| Compound | Case | Method | Remark | Result |
|---|---|---|---|---|
| normal-density SiO2 continuous random network generated by bond switching | one triplet O2 molecule, at one cell's lowest site, centred 3.07 Å from the nearest atom of the undisturbed glass, closest contact O to O 2.97 Å, at rest | r2SCAN+rVV10 | the glass is a bond-switching model; the search can miss sites where the gas takes an electron or reacts | highest harmonic frequency of the guest (host atoms fixed) 1630 1/cm; 2nd highest harmonic normal-mode frequency of the gas species with the glass network fixed 110 1/cm; 3rd highest harmonic frequency of the guest (host atoms fixed) 90 1/cm; 4th highest harmonic normal-mode frequency of the gas species with the glass network fixed 70 1/cm; 5th highest harmonic normal-mode frequency of the gas species with the glass network fixed 60 1/cm; 6th highest harmonic normal-mode frequency of the gas species with the glass network fixed 40 1/cm |
| melt-quenched amorphous InGaZnO4 (quench rate 270 K/ps) | O atom (bonded to 1 In, 1 Ga and 2 Zn; 3.17 Å from the defect) at an O vacancy holding one H (charge +1; as H on metal; the missing O was bonded to 1 In, 1 Ga and 2 Zn; nearest metals Ga at 1.9 Å, Zn at 2.0 Å, In at 2.1 Å, Zn at 2.6 Å and Ga at 3.5 Å) | LAK on r2SCAN geometries | such values missed their lab check; a learned potential made the glass | nuclear quadrupole coupling constant C_Q of ¹⁷O 2.56 MHz |